First-principles data

Q: What does DFT (r2SCAN) give for La3Rh4In7 in C2/m?
A: The electrons per atom (filled shells, In 5s) is 1.1, the band centre from the Fermi level (filled shells, In 5s) is -5.75 eV, the electrons per atom (filled shells, In 5p) is 1.9 and the band centre from the Fermi level (filled shells, In 5p) is -2.74 eV.

Task: estimate the r²SCAN+U result for MgCr3O9 in Cc.
Answer: electrons per atom (filled shells, Cr 3d) 3.9, band centre from the valence band top (filled shells, Cr 3d) -4.84 eV, electrons per atom (filled shells, O 2p) 4.7 and band centre from the valence band top (filled shells, O 2p) -3.78 eV

Task: estimate the DFT (r2SCAN) result for SnTaRu2 in No. 139.
Answer: electrons per atom (filled shells, Ru 4d) 7.5, band centre from the Fermi level (filled shells, Ru 4d) -2.92 eV, electrons per atom (filled shells, Ta 5d) 3.7, band centre from the Fermi level (filled shells, Ta 5d) -3.56 eV, electrons per atom (filled shells, Sn 5s) 1.2 and band centre from the Fermi level (filled shells, Sn 5s) -9.31 eV

Task: estimate the DFT (r2SCAN) result for CuPt3La4 in No. 6.
Answer: electrons per atom (filled shells, La 5d) 2.1, band centre from the Fermi level (filled shells, La 5d) -2.43 eV, electrons per atom (filled shells, La 4f) 0.2, band centre from the Fermi level (filled shells, La 4f) -2.42 eV, electrons per atom (filled shells, Pt 5d) 8.9 and band centre from the Fermi level (filled shells, Pt 5d) -3.44 eV

Q: What does DFT (r2SCAN) give for Cs2PbN2O6Cl2 in No. 141?
A: The electrons per atom (filled shells, N 2p) is 1.8, the band centre from the valence band top (filled shells, N 2p) is -8.42 eV, the electrons per atom (filled shells, Cl 3p) is 5.6, the band centre from the valence band top (filled shells, Cl 3p) is -2.01 eV, the electrons per atom (filled shells, O 2p) is 4.5 and the band centre from the valence band top (filled shells, O 2p) is -3.82 eV.

Q: What does r²SCAN+rVV10 give for In2UTe3 in C2/m?
A: The electrons per atom (filled shells, In 5s) is 1.8, the band centre from the Fermi level (filled shells, In 5s) is -3.49 eV, the electrons per atom (filled shells, In 5p) is 1.2, the electrons per atom (filled shells, U 6d) is 2.4, the electrons per atom (filled shells, U 5f) is 3.0 and the band centre from the Fermi level (filled shells, U 5f) is -0.76 eV.

Task: estimate the r²SCAN+rVV10 result for Bi2PbFr2 in No. 12.
Answer: electrons per atom (filled shells, Bi 6p) 3.7 and band centre from the Fermi level (filled shells, Bi 6p) -1.86 eV

Q: What does r²SCAN+rVV10 give for AgSbS in No. 62?
A: The electrons per atom (filled shells, S 3p) is 4.8 and the band centre from the valence band top (filled shells, S 3p) is -3.80 eV.

Task: estimate the DFT (r2SCAN) result for InK2CsO3 in No. 12.
Answer: electrons per atom (filled shells, Cs 5p) 5.9, band centre from the valence band top (filled shells, Cs 5p) -7.34 eV, electrons per atom (filled shells, K 3p) 6.0, band centre from the valence band top (filled shells, K 3p) -12.75 eV, electrons per atom (filled shells, In 5s) 0.7 and band centre from the valence band top (filled shells, In 5s) -4.16 eV

Task: estimate the r²SCAN+rVV10 result for Cu2LaSb2O4Se2 in No. 139.
Answer: electrons per atom (filled shells, Sb 5s) 1.7, band centre from the Fermi level (filled shells, Sb 5s) -7.85 eV, electrons per atom (filled shells, Sb 5p) 1.5, band centre from the Fermi level (filled shells, Sb 5p) -5.16 eV, electrons per atom (filled shells, O 2p) 4.9 and band centre from the Fermi level (filled shells, O 2p) -4.43 eV

Task: estimate the DFT (r2SCAN) result for CuZr4Ge in No. 124.
Answer: electrons per atom (filled shells, Ge 4p) 3.0 and band centre from the Fermi level (filled shells, Ge 4p) -2.88 eV

Q: What does r²SCAN+rVV10 give for RbGeSbBr6 in No. 149?
A: The electrons per atom (filled shells, Rb 4p) is 6.0, the band centre from the valence band top (filled shells, Rb 4p) is -9.71 eV, the electrons per atom (filled shells, Ge 4s) is 2.0, the band centre from the valence band top (filled shells, Ge 4s) is -5.74 eV, the electrons per atom (filled shells, Ge 4p) is 1.6 and the electrons per atom (filled shells, Sb 5s) is 2.0.

Task: estimate the DFT (r2SCAN) result for Hf2AgAu in P4mm.
Answer: electrons per atom (filled shells, Hf 5d) 3.1, band centre from the Fermi level (filled shells, Hf 5d) -1.94 eV, electrons per atom (filled shells, Ag 4d) 9.7, band centre from the Fermi level (filled shells, Ag 4d) -5.48 eV, electrons per atom (filled shells, Au 5d) 9.5 and band centre from the Fermi level (filled shells, Au 5d) -5.29 eV

Task: estimate the DFT (r2SCAN) result for Ti2AuGa2 in P4/mbm.
Answer: electrons per atom (filled shells, Ti 3d) 2.9, band centre from the Fermi level (filled shells, Ti 3d) -1.60 eV, electrons per atom (filled shells, Au 5d) 9.5, band centre from the Fermi level (filled shells, Au 5d) -5.60 eV, electrons per atom (filled shells, Ga 4s) 1.2 and band centre from the Fermi level (filled shells, Ga 4s) -7.43 eV

Q: What does DFT (r2SCAN) give for Am3CmZr4O14 in No. 166?
A: The electrons per atom (filled shells, Cm 5f) is 7.1, the band centre from the valence band top (filled shells, Cm 5f) is -2.36 eV, the electrons per atom (filled shells, Zr 4d) is 1.7, the band centre from the valence band top (filled shells, Zr 4d) is -5.04 eV, the electrons per atom (filled shells, O 2p) is 4.9 and the band centre from the valence band top (filled shells, O 2p) is -4.04 eV.

Task: estimate the DFT (r2SCAN) result for AgCuBaGe2 in No. 119.
Answer: electrons per atom (filled shells, Ge 4s) 1.6, band centre from the Fermi level (filled shells, Ge 4s) -8.34 eV, electrons per atom (filled shells, Ge 4p) 3.4 and band centre from the Fermi level (filled shells, Ge 4p) -2.45 eV

Q: What does DFT (r2SCAN) give for Ga3Pt4MgY2 in No. 115?
A: The electrons per atom (filled shells, Y 4d) is 1.9, the band centre from the Fermi level (filled shells, Y 4d) is -2.87 eV, the electrons per atom (filled shells, Pt 5d) is 9.0, the band centre from the Fermi level (filled shells, Pt 5d) is -3.77 eV, the electrons per atom (filled shells, Ga 4s) is 1.3 and the band centre from the Fermi level (filled shells, Ga 4s) is -7.16 eV.

Task: estimate the DFT (r2SCAN) result for TbCoSn in Pnma.
Answer: electrons per atom (filled shells, Sn 5p) 3.2 and band centre from the Fermi level (filled shells, Sn 5p) -2.68 eV

Q: What does DFT (r2SCAN) give for Bi2Pd7Se2 in No. 12?
A: The electrons per atom (filled shells, Pd 4d) is 9.3, the band centre from the Fermi level (filled shells, Pd 4d) is -2.93 eV, the electrons per atom (filled shells, Bi 6s) is 1.8, the band centre from the Fermi level (filled shells, Bi 6s) is -11.28 eV, the electrons per atom (filled shells, Bi 6p) is 2.9 and the band centre from the Fermi level (filled shells, Bi 6p) is -3.65 eV.

Q: What does r²SCAN+rVV10 give for Rb2K2HgBi2 in R-3m?
A: The electrons per atom (filled shells, Bi 6s) is 1.8, the band centre from the valence band top (filled shells, Bi 6s) is -9.78 eV, the electrons per atom (filled shells, Bi 6p) is 4.5 and the band centre from the valence band top (filled shells, Bi 6p) is -0.72 eV.

Task: estimate the DFT (r2SCAN) result for InCo5Sc2Si2 in No. 127.
Answer: electrons per atom (filled shells, Sc 3d) 1.9, band centre from the Fermi level (filled shells, Sc 3d) -2.16 eV, electrons per atom (filled shells, Co 3d) 8.0, band centre from the Fermi level (filled shells, Co 3d) -1.99 eV, electrons per atom (filled shells, In 5s) 1.2 and band centre from the Fermi level (filled shells, In 5s) -6.41 eV

Q: What does r²SCAN+U give for Ce2Ba2O5 in No. 12?
A: The electrons per atom (filled shells, O 2p) is 5.0 and the band centre from the valence band top (filled shells, O 2p) is -3.89 eV.

Task: estimate the DFT (r2SCAN) result for RbLiMgB4H16 in No. 41.
Answer: electrons per atom (filled shells, Rb 4p) 6.0, band centre from the valence band top (filled shells, Rb 4p) -8.17 eV, electrons per atom (filled shells, B 2p) 2.9, band centre from the valence band top (filled shells, B 2p) -0.97 eV, electrons per atom (filled shells, H 1s) 1.0 and band centre from the valence band top (filled shells, H 1s) -2.18 eV

Q: What does DFT (r2SCAN) give for Fe6AlGe in Cmmm?
A: The electrons per atom (filled shells, Ge 4p) is 3.3 and the band centre from the Fermi level (filled shells, Ge 4p) is -4.62 eV.